Computed values

a single Mn adatom at an A step (with a square microfacet) of Zn(0001)
functional: GGA-PBEsol
remark: the adatom is metastable, as it's lower once it enters or rearranges the surface
adatom energy at the step bottom relative to the terrace: -0.926 eV

single Co adatom at a close-packed step of fcc Co(100)
functional: r2SCAN+rVV10
adatom energy at the step bottom relative to the terrace: -0.616 eV

a single Co adatom at an A step (with a square microfacet) of Re(0001)
functional: r2SCAN+rVV10
remark: functionals disagree on its spin
adatom energy at the step bottom relative to the terrace: -0.901 eV

single Nb adatom at a densely packed step edge of Rh(100)
functional: r2SCAN+rVV10
remark: the program warned about an electronic state; the slab's magnetism may be an artefact
adatom energy at the step bottom relative to the terrace: -0.409 eV

single Hf adatom at a triangular-microfacet step edge (B step) on the (0001) face of Ru
functional: r2SCAN+rVV10
remark: the program warned about an electronic state; the slab's magnetism may be an artefact
adatom energy at the step bottom relative to the terrace: -0.747 eV

single Sb adatom at a triangular-microfacet step edge (B step) on the (111) face of Ag
functional: GGA-PBEsol
adatom energy at the step bottom relative to the terrace: -0.657 eV

single Cu adatom at a triangular-microfacet step edge (B step) on the (0001) face of Ti
functional: GGA-PBEsol
adatom energy at the step bottom relative to the terrace: -0.346 eV

isolated Al adatom on Zr(0001) at an A step (square microfacet)
functional: GGA-PBEsol
adatom energy at the step bottom relative to the terrace: -0.791 eV

a single Zr adatom at a close-packed step of Cu(100)
functional: RPBE
remark: the adatom is metastable, as it's lower once it enters or rearranges the surface
adatom energy at the step bottom relative to the terrace: -0.787 eV

a single Ir adatom at a B step (with a triangular microfacet) of Au(111)
functional: GGA-PBEsol
remark: the adatom is metastable, as it's lower once it enters or rearranges the surface; functionals disagree on its spin
adatom energy at the step bottom relative to the terrace: -1.253 eV

isolated In adatom on Pd(111) at an A step (square microfacet)
functional: GGA-PBEsol
adatom energy at the step bottom relative to the terrace: -0.825 eV

single In adatom at a densely packed step edge of Ir(100)
functional: GGA-PBEsol
adatom energy at the step bottom relative to the terrace: -0.287 eV

single Sn adatom at a densely packed step edge of Ta(110)
functional: GGA-PBEsol
adatom energy at the step bottom relative to the terrace: -0.974 eV

a single Al adatom at a B step (with a triangular microfacet), with Zn in every second site of its edge, of Al(111)
functional: r2SCAN+rVV10
remark: the adatom is metastable, as it's lower once it enters or rearranges the surface; the added element's arrangement is assumed
adatom energy at the step bottom relative to the terrace: -0.666 eV